| crystal | symmetry | system | method | distance of the Gd atom from the lattice site, charge +1 [angstrom] |
|---|---|---|---|---|
| HfZrO4 | Cmmm | Gd_{Zr} | DD-RSH-CAM | 0.04 |